Computed values

We ran r2SCAN+rVV10 on amorphous (SiO2)0.788(B2O3)0.164(Al2O3)0.048 (remark: a learned potential made the glass; the cells have voids) and found that its site-averaged Al Born charge is 2.64 e, its site-averaged B Born charge is 2.18 e, its site-averaged O Born charge is -1.58 e and its site-averaged Si Born charge is 3.22 e.
We ran r2SCAN+rVV10 on amorphous Si37La36Hf27 oxide (remark: a learned potential made the glass) and found that its site-averaged Hf Born charge is 4.69 e, its site-averaged La Born charge is 4.09 e, its site-averaged O Born charge is -2.17 e and its site-averaged Si Born charge is 3.32 e.
When amorphous (B2O3)0.341(SiO2)0.485(P2O5)0.174 is calculated with r2SCAN+rVV10 (remark: a learned potential made the glass; the cells have voids), the site-averaged B Born charge is 2.38 e, the site-averaged O Born charge is -1.54 e, the site-averaged P Born charge is 3.45 e and the site-averaged Si Born charge is 3.33 e.
When amorphous (La2O3)0.422(Al2O3)0.198(ZrO2)0.276(Sc2O3)0.103 is calculated with r2SCAN+rVV10 (remark: a learned potential made the glass), the site-averaged Al Born charge is 2.76 e, the site-averaged La Born charge is 4.10 e, the site-averaged O Born charge is -2.44 e, the site-averaged Sc Born charge is 3.62 e and the site-averaged Zr Born charge is 4.83 e.
When amorphous Si11As6Se83 (at.%) is calculated with r2SCAN+rVV10 (remark: a learned potential made the glass), the site-averaged As Born charge is 1.63 e, the site-averaged Se Born charge is -0.42 e and the site-averaged Si Born charge is 2.31 e.
We ran r2SCAN+rVV10 on an amorphous solid of 65.0% SiO2, 5.0% B2O3, 17.6% K2O, 7.5% CaO, 4.9% MgO by moles (remark: a learned potential made the glass) and found that its site-averaged B Born charge is 1.93 e, its site-averaged Ca Born charge is 2.25 e, its site-averaged K Born charge is 1.18 e, its site-averaged Mg Born charge is 1.89 e, its site-averaged O Born charge is -1.62 e and its site-averaged Si Born charge is 2.99 e.
When amorphous (Ta2O5)0.496(Bi2O3)0.214(ZnO)0.154(TiO2)0.137 is calculated with r2SCAN+rVV10 (remark: a learned potential made the glass), the site-averaged Bi Born charge is 4.38 e, the site-averaged O Born charge is -2.50 e, the site-averaged Ta Born charge is 6.01 e, the site-averaged Ti Born charge is 4.97 e and the site-averaged Zn Born charge is 2.38 e.
We ran r2SCAN+rVV10 on amorphous Ti73Al27 oxide (remark: a learned potential made the glass) and found that its site-averaged Al Born charge is 3.28 e, its site-averaged O Born charge is -2.45 e and its site-averaged Ti Born charge is 5.04 e.
We ran r2SCAN+rVV10 on amorphous Si59Ba28Mg13 oxynitride with 43% N (remark: a learned potential made the glass) and found that its site-averaged Ba Born charge is 2.67 e, its site-averaged Mg Born charge is 2.04 e, its site-averaged N Born charge is -2.32 e, its site-averaged O Born charge is -1.97 e and its site-averaged Si Born charge is 2.97 e.
When amorphous Ge26Si18Te19Se37 (at.%) is calculated with r2SCAN+rVV10 (remark: a learned potential made the glass), the site-averaged Ge Born charge is 1.60 e, the site-averaged Se Born charge is -1.56 e, the site-averaged Si Born charge is 2.19 e and the site-averaged Te Born charge is -1.31 e.
When amorphous In20As8Te72 (at.%) is calculated with r2SCAN+rVV10 (remark: a learned potential made the glass), the site-averaged As Born charge is 1.36 e, the site-averaged In Born charge is 2.98 e and the site-averaged Te Born charge is -0.98 e.
When amorphous Hf0.48Y0.2Al0.17La0.15O0.696N0.696 is calculated with r2SCAN+rVV10 (remark: a learned potential made the glass), the site-averaged Al Born charge is 2.71 e, the site-averaged Hf Born charge is 4.41 e, the site-averaged La Born charge is 4.24 e, the site-averaged N Born charge is -3.12 e, the site-averaged O Born charge is -2.58 e and the site-averaged Y Born charge is 3.78 e.
We ran r2SCAN+rVV10 on amorphous (SiO2)0.61(ZrO2)0.39 (remark: a learned potential made the glass) and found that its site-averaged O Born charge is -1.95 e, its site-averaged Si Born charge is 3.47 e and its site-averaged Zr Born charge is 4.59 e.
When amorphous Ge23As18Te18Se41 (at.%) is calculated with r2SCAN+rVV10 (remark: a learned potential made the glass), the site-averaged As Born charge is 0.93 e, the site-averaged Ge Born charge is 2.31 e, the site-averaged Se Born charge is -1.45 e and the site-averaged Te Born charge is -0.62 e.
We ran r2SCAN+rVV10 on amorphous (In2O3)0.242(ZnO)0.398(SnO2)0.36 (remark: a learned potential made the glass) and found that its site-averaged In Born charge is 3.27 e, its site-averaged O Born charge is -2.11 e, its site-averaged Sn Born charge is 3.99 e and its site-averaged Zn Born charge is 2.18 e.
We ran r2SCAN+rVV10 on amorphous H32N31B22Si15 (density 2.492 g/cm³) (remark: a learned potential made the glass) and found that its site-averaged B Born charge is 1.77 e, its site-averaged H Born charge is -0.36 e, its site-averaged N Born charge is -2.30 e and its site-averaged Si Born charge is 2.90 e.
When amorphous (SiO2)0.889(Al2O3)0.111 is calculated with r2SCAN+rVV10 (remark: a learned potential made the glass), the site-averaged Al Born charge is 2.68 e, the site-averaged O Born charge is -1.63 e and the site-averaged Si Born charge is 3.19 e.
We ran r2SCAN+rVV10 on amorphous (TiO2)0.947(Bi2O3)0.053 (remark: a learned potential made the glass) and found that its site-averaged Bi Born charge is 4.81 e, its site-averaged O Born charge is -2.69 e and its site-averaged Ti Born charge is 5.31 e.
We ran r2SCAN+rVV10 on amorphous Ge16Se54S30 (at.%) (remark: a learned potential made the glass) and found that its site-averaged Ge Born charge is 2.38 e, its site-averaged S Born charge is -0.75 e and its site-averaged Se Born charge is -0.30 e.
When amorphous Si17Se83 (at.%) is calculated with r2SCAN+rVV10 (remark: a learned potential made the glass), the site-averaged Se Born charge is -0.46 e and the site-averaged Si Born charge is 2.26 e.
We ran r2SCAN+rVV10 on amorphous 80TeO2·15Li2O·5TiO2 (remark: a learned potential made the glass) and found that its site-averaged Li Born charge is 1.15 e, its site-averaged O Born charge is -2.09 e, its site-averaged Te Born charge is 4.08 e and its site-averaged Ti Born charge is 5.12 e.
We ran r2SCAN+rVV10 on amorphous (La2O3)0.333(PbO)0.667 (remark: a learned potential made the glass; the cells have voids) and found that its site-averaged La Born charge is 4.16 e, its site-averaged O Born charge is -2.67 e and its site-averaged Pb Born charge is 2.54 e.
When amorphous Hf0.68Al0.2Zr0.12O1.2N0.467 is calculated with r2SCAN+rVV10 (remark: a learned potential made the glass), the site-averaged Al Born charge is 3.02 e, the site-averaged Hf Born charge is 4.84 e, the site-averaged N Born charge is -3.12 e, the site-averaged O Born charge is -2.52 e and the site-averaged Zr Born charge is 4.97 e.
When amorphous Ge29As30Se41 (at.%) is calculated with r2SCAN+rVV10 (remark: a learned potential made the glass), the site-averaged As Born charge is 0.15 e, the site-averaged Ge Born charge is 2.04 e and the site-averaged Se Born charge is -1.56 e.